Computed values

Q: What does MACE-MPA-0 (machine-learned potential) give for CrTiV$_2$ [P4/mmm, No. 123] (remark: doubtful: the cell is unstable against strain in DFT)?
A: The G$_{VRH}$ is 33.97 GPa, the Hill-averaged Young's modulus is 94.26 GPa, the C11 is 254.3 GPa, the C12 is 91.03 GPa, the C13 is 95.27 GPa and the C33 is 195.2 GPa.

Task: estimate the PET-OMat-S (machine-learned potential) result for Cu$_4$HfIn$_2$Ti [P4/mmm, No. 123].
Answer: G$_{VRH}$ 46.79 GPa, Hill-averaged Young's modulus 123.8 GPa, C11 197.4 GPa, C12 51.18 GPa, C13 100.9 GPa and C33 150.3 GPa

Q: What does PET-OMat-S (machine-learned potential) give for Pd$_3$Ti$_5$ [P4/mmm, No. 123]?
A: The G$_{VRH}$ is 48.53 GPa, the Hill-averaged Young's modulus is 130.2 GPa, the C11 is 197.1 GPa, the C12 is 87.16 GPa, the C13 is 124.3 GPa and the C33 is 164.3 GPa.

Q: What does PET-OMAD-S (machine-learned potential) give for HfInZr [P6$_3$/mmc, No. 194]?
A: The G$_{VRH}$ is 48.06 GPa, the Hill-averaged Young's modulus is 124.8 GPa, the C11 is 177.0 GPa, the C12 is 91.67 GPa, the C13 is 48.77 GPa and the C33 is 196.6 GPa.

Task: estimate the PET-OMAD-S (machine-learned potential) result for BeNaSb [P$\bar{6}$m2, No. 187].
Answer: G$_{VRH}$ 22.41 GPa, Hill-averaged Young's modulus 55.24 GPa, C11 122.9 GPa, C12 29.24 GPa, C13 4.46 GPa and C33 40.85 GPa

Task: estimate the PBEsol result for Pb$_5$S$_4$Se$_2$Sn [P$\bar{3}$m1, No. 164].
Answer: G$_{VRH}$ 31.34 GPa, Hill-averaged Young's modulus 79.56 GPa, C11 97.36 GPa, C12 29.53 GPa, C13 45.67 GPa and C33 81.12 GPa

Q: What does PET-MAD-S 1.6 (machine-learned potential) give for BrI$_3$N$_4$Th$_4$ [I4mm, No. 107]?
A: The G$_{VRH}$ is 22.89 GPa, the Hill-averaged Young's modulus is 53.34 GPa, the C11 is 139.4 GPa, the C12 is 9.83 GPa, the C13 is 5.62 GPa and the C33 is 17.18 GPa.

Q: What does PET-OMat-S (machine-learned potential) give for ordered Pb$_2$Si$_{0.5}$Ge$_{2.5}$ [Cm, No. 8]?
A: The G$_{VRH}$ is 19.11 GPa, the Hill-averaged Young's modulus is 49.46 GPa, the ν$_H$ is 0.294, the speed of sound (longitudinal, polycrystalline) is 3.131 km s⁻¹, the polycrystalline transverse sound velocity is 1.691 km s⁻¹ and the θ$_D$ from the mean sound velocity is 180.2 K.

Q: What does BEEF-vdW give for ZrMoSe4 [P-6m2]?
A: The G$_{VRH}$ is 13.09 GPa, the Hill-averaged Young's modulus is 33.46 GPa, the C11 is 112.9 GPa, the C12 is 43.00 GPa, the C13 is 2.42 GPa and the C33 is 14.48 GPa.

Q: What does PET-MAD-S 1.6 (machine-learned potential) give for Sr3AsBr3 [No. 221]?
A: The G$_{VRH}$ is 20.11 GPa, the Hill-averaged Young's modulus is 49.53 GPa, the C11 is 77.25 GPa, the C12 is 7.48 GPa, the C44 is 13.67 GPa and the ν$_H$ is 0.231.

Task: estimate the PET-OMAD-S (machine-learned potential) result for Hf$_2$N$_2$S [P$\bar{3}$m1, No. 164].
Answer: G$_{VRH}$ 85.96 GPa, Hill-averaged Young's modulus 221.2 GPa, C11 305.6 GPa, C12 152.2 GPa, C13 96.64 GPa and C33 267.4 GPa

Q: What does PET-OMAD-S (machine-learned potential) give for AgAlCu$_4$ [F$\bar{4}$3m, No. 216]?
A: The G$_{VRH}$ is 40.06 GPa, the Hill-averaged Young's modulus is 109.1 GPa, the C11 is 172.6 GPa, the C12 is 111.6 GPa, the C44 is 48.10 GPa and the ν$_H$ is 0.362.

Task: estimate the PET-MAD-S 1.6 (machine-learned potential) result for BiGa$_4$PSb$_2$ [R3m, No. 160].
Answer: G$_{VRH}$ 31.41 GPa, Hill-averaged Young's modulus 78.16 GPa, C11 95.53 GPa, C12 30.00 GPa, C13 24.80 GPa and C33 108.8 GPa

Q: What does PET-MAD-S 1.6 (machine-learned potential) give for zinc silicon nitride [I$\bar{4}$2d, No. 122]?
A: The G$_{VRH}$ is 121.2 GPa, the Hill-averaged Young's modulus is 303.8 GPa, the C11 is 311.0 GPa, the C12 is 145.8 GPa, the C13 is 160.8 GPa and the C33 is 290.3 GPa.

Task: estimate the PET-OMAD-S (machine-learned potential) result for CaCdS$_3$Zn [Cm, No. 8].
Answer: G$_{VRH}$ 11.11 GPa, Hill-averaged Young's modulus 31.28 GPa, ν$_H$ 0.407, speed of sound (longitudinal, polycrystalline) 4.457 km s⁻¹, polycrystalline transverse sound velocity 1.763 km s⁻¹ and θ$_D$ from the mean sound velocity 205.3 K

Task: estimate the PET-OMat-S (machine-learned potential) result for AsGa$_4$P$_2$Sb [P3m1, No. 156].
Answer: G$_{VRH}$ 33.71 GPa, Hill-averaged Young's modulus 85.01 GPa, C11 104.5 GPa, C12 38.24 GPa, C13 30.45 GPa and C33 126.7 GPa

Q: What does PET-MAD-S 1.6 (machine-learned potential) give for Ag$_5$ScSi [P4/mmm, No. 123] (remark: doubtful: it relaxed to a cell whose proportions differ from the given one's by over 8%)?
A: The G$_{VRH}$ is 16.75 GPa, the Hill-averaged Young's modulus is 46.98 GPa, the C11 is 99.84 GPa, the C12 is 79.81 GPa, the C13 is 67.23 GPa and the C33 is 96.88 GPa.

Q: What does LDA give for AlMoTaTi [F$\bar{4}$3m, No. 216]?
A: The G$_{VRH}$ is 51.82 GPa, the Hill-averaged Young's modulus is 142.6 GPa, the C11 is 229.5 GPa, the C12 is 173.3 GPa, the C44 is 78.01 GPa and the ν$_H$ is 0.376.

Q: What does PET-OMat-S+D3(BJ) (machine-learned potential) give for BiCaNa [F$\bar{4}$3m, No. 216]?
A: The G$_{VRH}$ is 14.22 GPa, the Hill-averaged Young's modulus is 35.91 GPa, the C11 is 43.75 GPa, the C12 is 15.98 GPa, the C44 is 14.44 GPa and the ν$_H$ is 0.263.

Task: estimate the PET-OMat-S (machine-learned potential) result for AuIrTi$_4$ [P4/mmm, No. 123].
Answer: G$_{VRH}$ 60.45 GPa, Hill-averaged Young's modulus 159.2 GPa, C11 224.9 GPa, C12 97.51 GPa, C13 128.4 GPa and C33 158.3 GPa

Q: What does MACE-MPA-0 (machine-learned potential) give for Al$_2$Pd$_4$ScTi [P4/mmm, No. 123]?
A: The G$_{VRH}$ is 22.59 GPa, the Hill-averaged Young's modulus is 64.04 GPa, the C11 is 194.4 GPa, the C12 is 74.74 GPa, the C13 is 127.7 GPa and the C33 is 128.5 GPa.

Task: estimate the PET-MAD-S 1.6 (machine-learned potential) result for ordered MgTe$_{0.75}$S$_{0.25}$ [P$\bar{4}$3m, No. 215].
Answer: G$_{VRH}$ 15.23 GPa, Hill-averaged Young's modulus 40.54 GPa, highest Gamma-point phonon wavenumber of the calculated cell 297.6 cm⁻¹, ΔH$_{mix}$ relative to MgTe (F$\bar{4}$3m) and MgS (F$\bar{4}$3m) 30.78 meV atom⁻¹, ν$_H$ 0.331 and speed of sound (longitudinal, polycrystalline) 4.164 km s⁻¹

Task: estimate the MACE-MPA-0 (machine-learned potential) result for Cu$_6$In$_2$Rh$_3$Sn [C2/m, No. 12].
Answer: G$_{VRH}$ 56.89 GPa, Hill-averaged Young's modulus 150.6 GPa, highest Gamma-point phonon wavenumber of the calculated cell 211.5 cm⁻¹, ΔH$_{mix}$ relative to RhCu$_2$In (P4/mmm) and RhCu$_2$Sn (P4/mmm) -4.973 meV atom⁻¹, ν$_H$ 0.324 and speed of sound (longitudinal, polycrystalline) 4.717 km s⁻¹

Task: estimate the PET-OMat-S (machine-learned potential) result for AgAuCu$_2$Sn$_2$ [I4mm, No. 107].
Answer: G$_{VRH}$ 25.98 GPa, Hill-averaged Young's modulus 70.34 GPa, C11 101.7 GPa, C12 57.99 GPa, C13 71.33 GPa and C33 129.5 GPa